{"formula": "Hf3ZrS8", "sg": "P-3m1", "case": "neutral H interstitial, 36-atom cell", "xc": "PBE+D3(BJ)", "remark": "doubtful", "net spin magnetization integrated over the cell [μB]": 0.348, "maximum local spin moment [μB]": 0.056}